Computed values

Calculations on MgGaTlSe2Te2 (C2) (+3% shear strain between [001] and [010]) with HSE yield a computed band gap of 1.26 eV.

Calculations on WMoO4 (Cmmm) (-0.75% uniaxial strain along [001]) with HSE yield a computed band gap of 0.00 eV.

With HSE, we obtain for Rh₂PdZn₃ (P4/mmm) ((100) in-plane biaxial strain of +0.5%) a computed band gap of 0.00 eV.

With r²SCAN, we obtain for MgMo₂Si₂ (P4/mbm) a computed band gap of 0.00 eV.

With SCAN0, we obtain for SnSi3 (P-3m1) (remark: doubtful) a computed band gap of 1.24 eV.

Calculations on CuTa₂Sb₃ (P4̄m2) (keeping the CuZr₂Sb₃ lattice) with WC yield a computed band gap of 0.00 eV.

With HSE, we obtain for BeAg₂SnTe₃Se (P1) a computed band gap of 1.22 eV.

With HSE, we obtain for Na₂CuTaS₄ (I4̄2m) a computed band gap of 2.16 eV.

Calculations on gallium(III) antimonide (GaSb) ((111) plane strained biaxially by +2.4%, remaining dimensions unchanged) with sX-LDA (remark: doubtful: the gap is so narrow that the bands may be crossed or inverted) yield a computed band gap of 0.06 eV. Measurements on unstrained GaSb (ZnS type, F-43m) find a band gap of 0.7 eV (298 K).

With r²SCAN, we obtain for Ca4H6BrCl (C2/m) (+1.5% biaxial strain in the (010) plane, other dimensions held) a computed band gap of 2.10 eV.

With OFR2, we obtain for Ti7MnGe4 (C2/m) (-0.8% biaxial strain in the (001) plane) a computed band gap of 0.00 eV.

Calculations on In₄Al₃N₇ (R3m) with RS-DDH yield a computed band gap of 1.59 eV.